transition-state theory on optB88-vdW//r2SCAN+rVV10 predicts that the reaction O-H* + PH2(tBu) → O-PH(tBu)* + H2 (PH2(tBu) = (tert-butyl)phosphine) on amorphous Si2N2O with surface coverages of 1.7 nm⁻² for NH2, 3.4 nm⁻² for OH and 3.4 nm⁻² for NH (1.18 nm² supercell, gas pressure 10 Pa) (remark: r2SCAN+rVV10 missed its lab check on sticking probabilities; its edge-sharing tetrahedra may be unusually reactive; one patch of a glass that a learned potential made; the slab has a lower form; with estimated vibrations) has a log10 of the net rate per site in s⁻¹ at 150 °C, ignoring competing reactions of -22.1, a log10 of the net rate per site in s⁻¹ at 250 °C, ignoring competing reactions of -18.0, a log10 of the net rate per site in s⁻¹ at 350 °C, ignoring competing reactions of -15.2 and a log10 of the net rate per site in s⁻¹ at 450 °C, ignoring competing reactions of -13.1.
HISS predicts that the N2 interstitial in amorphous In-Ga oxide with a cation ratio of In:Ga = 2:1 (adjacent to a void, where the charge 0 state is an N2 molecule with no metal bound to either N, Fermi energy at the conduction band edge, relative to gaseous N2) (remark: a learned potential made the glass; not checked against measurements; without dispersion; one site in one model) has a formation energy of the defect in the 0 charge state of 1.90 eV.